DFT results

We ran SevenNet-0 (machine-learned potential) on AlW₂ZrC₄ (C2/m) (remark: without LO-TO splitting) and found that its top optical phonon is 670 cm⁻¹.
When Y₂PN₂ (I4/mmm) is calculated with PBEsol (remark: without LO-TO splitting), the top optical phonon is 529 cm⁻¹.